Relaxed structures from a DFT study of Si on Ge's site next to interstitial F in Ge (Fd-3m); at the measured lattice

They can include metastable forms, forms that only their symmetry keeps from distorting, and reference structures, such as a clean host or a free molecule. Many lattices were held, and may come from another functional. Learned potentials proposed many of the starting structures, and made any amorphous part.

A supercell with the defect (1 F, 63 Ge and 1 Si atoms, charge +1), relaxed in r2SCAN:
65
Lattice="-11.3141 0.0001 0 -0.0001 11.3155 0 0 0 -11.3156" pbc="T T T"
Ge -4.956 0.706 -10.597
Ge -2.104 3.516 -10.635
Ge -7.68 3.632 -10.575
Ge -10.608 6.353 -10.592
Ge -4.932 6.372 -10.614
Ge -7.777 9.19 -10.635
Ge -2.145 9.166 -10.631
Ge -10.209 1.092 -10.215
Ge -6.337 2.139 -9.174
Ge -3.529 4.929 -9.221
Ge -9.17 4.976 -9.17
Ge -6.364 7.778 -9.213
Ge -0.708 7.776 -9.205
Ge -3.53 10.611 -9.208
Ge -0.723 2.201 -9.09
Ge -9.13 10.557 -9.115
Ge -2.119 0.684 -7.761
Ge -4.927 3.544 -7.762
Ge -7.764 6.387 -7.761
Ge -2.134 6.352 -7.801
Ge -10.633 9.18 -7.754
Ge -4.954 9.189 -7.799
Ge -7.751 0.731 -7.742
Ge -10.58 3.591 -7.712
Ge -3.521 2.121 -6.356
Ge -6.36 4.951 -6.36
Ge -3.558 7.754 -6.396
Ge -6.365 10.596 -6.369
Ge -9.185 2.13 -6.331
Ge -0.722 4.972 -6.347
Ge -9.19 7.785 -6.348
Ge -0.712 10.601 -6.344
Ge -4.99 0.721 -4.983
Ge -10.599 6.344 -4.954
Ge -2.151 9.161 -4.986
Ge -10.611 0.703 -4.94
Ge -7.769 3.543 -4.93
Ge -2.108 3.523 -4.93
Ge -4.957 6.357 -4.945
Ge -7.791 9.207 -4.932
Ge -0.74 7.726 -3.59
Ge -3.628 10.563 -3.629
Ge -6.37 2.121 -3.523
Ge -0.709 2.089 -3.511
Ge -9.202 4.932 -3.521
Ge -3.545 4.931 -3.54
Ge -6.389 7.763 -3.54
Ge -9.216 10.615 -3.512
Ge -2.241 0.646 -2.23
Ge -10.646 9.116 -2.182
Ge -7.775 0.7 -2.097
Ge -10.614 3.52 -2.091
Ge -4.94 3.521 -2.11
Ge -2.135 6.339 -2.13
Ge -7.798 6.362 -2.114
Ge -4.976 9.17 -2.132
Si -0.993 10.346 -1.021
Ge -3.53 2.082 -0.71
Ge -9.053 2.247 -0.692
Ge -6.318 4.995 -0.725
Ge -0.701 4.957 -0.705
Ge -9.222 7.773 -0.7
Ge -3.549 7.761 -0.73
Ge -6.351 10.608 -0.706
F -0.017 0.191 -0.284

A supercell with the defect (1 F, 63 Ge and 1 Si atoms, charge +1), relaxed in HSE06:
65
Lattice="-11.3141 0.0001 0 -0.0001 11.3155 0 0 0 -11.3156" pbc="T T T"
Ge -4.956 0.704 -10.601
Ge -2.108 3.521 -10.629
Ge -7.687 3.624 -10.581
Ge -10.608 6.355 -10.599
Ge -4.937 6.37 -10.605
Ge -7.774 9.189 -10.632
Ge -2.153 9.157 -10.628
Ge -10.203 1.095 -10.215
Ge -6.342 2.135 -9.181
Ge -3.529 4.934 -9.212
Ge -9.175 4.972 -9.179
Ge -6.364 7.779 -9.206
Ge -0.707 7.776 -9.206
Ge -3.532 10.609 -9.209
Ge -0.72 2.207 -9.089
Ge -9.121 10.558 -9.112
Ge -2.121 0.687 -7.767
Ge -4.935 3.541 -7.767
Ge -7.769 6.38 -7.767
Ge -2.13 6.356 -7.795
Ge -10.632 9.183 -7.759
Ge -4.952 9.19 -7.792
Ge -7.748 0.729 -7.738
Ge -10.581 3.594 -7.711
Ge -3.527 2.121 -6.362
Ge -6.362 4.951 -6.362
Ge -9.192 7.782 -6.356
Ge -3.553 7.759 -6.391
Ge -6.361 10.598 -6.364
Ge -0.712 10.604 -6.35
Ge -9.186 2.129 -6.335
Ge -0.721 4.973 -6.343
Ge -4.985 0.719 -4.976
Ge -10.598 6.347 -4.952
Ge -2.146 9.165 -4.982
Ge -10.612 0.703 -4.945
Ge -7.771 3.541 -4.934
Ge -2.115 3.523 -4.935
Ge -4.956 6.357 -4.947
Ge -7.789 9.199 -4.938
Ge -0.739 7.728 -3.587
Ge -3.619 10.563 -3.621
Ge -6.367 2.123 -3.526
Ge -0.71 2.093 -3.519
Ge -9.197 4.937 -3.525
Ge -3.543 4.934 -3.541
Ge -6.382 7.766 -3.541
Ge -9.211 10.612 -3.523
Ge -2.233 0.651 -2.223
Ge -10.642 9.12 -2.184
Ge -7.776 0.699 -2.105
Ge -10.617 3.526 -2.1
Ge -4.941 3.524 -2.111
Ge -2.135 6.342 -2.127
Ge -7.792 6.364 -2.115
Ge -4.973 9.172 -2.128
Si -0.995 10.339 -1.015
Ge -3.53 2.086 -0.709
Ge -9.059 2.245 -0.706
Ge -6.319 4.994 -0.721
Ge -0.704 4.956 -0.706
Ge -9.217 7.776 -0.704
Ge -3.554 7.756 -0.725
Ge -6.354 10.609 -0.709
F -0.032 0.163 -0.234

A supercell with the defect (1 F, 63 Ge and 1 Si atoms, charge +1), relaxed in PBEsol:
65
Lattice="-11.3141 0.0001 0 -0.0001 11.3155 0 0 0 -11.3156" pbc="T T T"
Ge -4.951 0.699 -10.603
Ge -2.086 3.497 -10.629
Ge -7.687 3.611 -10.585
Ge -10.604 6.349 -10.595
Ge -4.929 6.358 -10.607
Ge -7.751 9.169 -10.635
Ge -2.141 9.15 -10.627
Ge -10.189 1.078 -10.214
Ge -6.339 2.128 -9.184
Ge -3.522 4.911 -9.224
Ge -9.169 4.964 -9.181
Ge -6.344 7.769 -9.2
Ge -0.705 7.766 -9.2
Ge -3.524 10.604 -9.214
Ge -0.687 2.217 -9.064
Ge -9.144 10.515 -9.14
Ge -7.781 0.727 -7.772
Ge -2.111 0.685 -7.776
Ge -4.933 3.535 -7.767
Ge -2.138 6.346 -7.801
Ge -7.764 6.376 -7.77
Ge -4.944 9.194 -7.789
Ge -10.576 3.623 -7.682
Ge -10.636 9.167 -7.744
Ge -3.517 2.118 -6.368
Ge -6.358 4.949 -6.364
Ge -3.55 7.753 -6.39
Ge -6.381 10.602 -6.388
Ge -9.186 2.131 -6.336
Ge -0.726 4.999 -6.322
Ge -9.186 7.772 -6.349
Ge -0.711 10.605 -6.349
Ge -5.002 0.725 -5.003
Ge -2.138 9.158 -4.983
Ge -10.61 0.704 -4.946
Ge -7.766 3.538 -4.935
Ge -2.11 3.52 -4.935
Ge -10.601 6.368 -4.923
Ge -4.953 6.354 -4.947
Ge -7.78 9.194 -4.942
Ge -3.65 10.545 -3.66
Ge -6.354 2.132 -3.526
Ge -0.712 2.086 -3.516
Ge -9.2 4.926 -3.525
Ge -3.536 4.934 -3.542
Ge -6.379 7.759 -3.538
Ge -0.723 7.77 -3.543
Ge -9.196 10.617 -3.534
Ge -2.269 0.637 -2.269
Ge -7.76 0.697 -2.118
Ge -10.615 3.516 -2.094
Ge -4.929 3.528 -2.102
Ge -2.125 6.343 -2.127
Ge -7.795 6.355 -2.12
Ge -10.613 9.175 -2.134
Ge -4.967 9.163 -2.125
Si -1.015 10.37 -1.01
Ge -3.52 2.074 -0.715
Ge -9.055 2.224 -0.713
Ge -6.321 4.991 -0.721
Ge -0.699 4.952 -0.704
Ge -3.545 7.749 -0.723
Ge -9.206 7.767 -0.696
Ge -6.347 10.606 -0.712
F -0.248 0.351 -0.206

A supercell with the defect (1 F, 63 Ge and 1 Si atoms, charge +1), relaxed in RPBE:
65
Lattice="-11.3141 0.0001 0 -0.0001 11.3155 0 0 0 -11.3156" pbc="T T T"
Ge -4.951 0.701 -10.604
Ge -2.08 3.486 -10.631
Ge -7.681 3.615 -10.589
Ge -10.603 6.349 -10.594
Ge -4.922 6.359 -10.604
Ge -7.745 9.164 -10.638
Ge -2.133 9.156 -10.63
Ge -10.174 1.083 -10.2
Ge -6.341 2.127 -9.184
Ge -3.519 4.9 -9.228
Ge -9.168 4.962 -9.181
Ge -6.34 7.769 -9.198
Ge -0.704 7.766 -9.2
Ge -3.522 10.604 -9.217
Ge -0.683 2.221 -9.053
Ge -9.148 10.499 -9.144
Ge -7.788 0.724 -7.781
Ge -2.109 0.684 -7.778
Ge -4.933 3.534 -7.767
Ge -2.14 6.342 -7.807
Ge -7.764 6.377 -7.771
Ge -4.942 9.197 -7.789
Ge -10.576 3.633 -7.673
Ge -10.64 9.164 -7.738
Ge -3.514 2.118 -6.37
Ge -6.359 4.948 -6.364
Ge -3.55 7.749 -6.394
Ge -6.386 10.603 -6.393
Ge -9.186 2.13 -6.338
Ge -0.729 5.009 -6.314
Ge -9.186 7.77 -6.348
Ge -0.714 10.605 -6.345
Ge -5.007 0.729 -5.01
Ge -2.137 9.151 -4.984
Ge -10.609 0.706 -4.946
Ge -7.764 3.536 -4.936
Ge -2.107 3.519 -4.935
Ge -10.599 6.374 -4.914
Ge -4.952 6.354 -4.947
Ge -7.78 9.195 -4.943
Ge -3.662 10.536 -3.673
Ge -6.351 2.132 -3.524
Ge -0.714 2.081 -3.513
Ge -9.204 4.918 -3.524
Ge -3.535 4.934 -3.543
Ge -6.382 7.757 -3.538
Ge -0.719 7.777 -3.532
Ge -9.197 10.617 -3.534
Ge -2.28 0.627 -2.282
Ge -7.759 0.695 -2.12
Ge -10.619 3.51 -2.091
Ge -4.926 3.528 -2.101
Ge -2.124 6.342 -2.128
Ge -7.8 6.353 -2.123
Ge -10.612 9.188 -2.122
Ge -4.969 9.159 -2.125
Si -1.017 10.38 -1.01
Ge -3.517 2.067 -0.719
Ge -9.05 2.222 -0.715
Ge -6.317 4.998 -0.725
Ge -0.7 4.951 -0.702
Ge -9.207 7.768 -0.696
Ge -3.54 7.751 -0.722
Ge -6.346 10.606 -0.713
F -0.278 0.382 -0.202
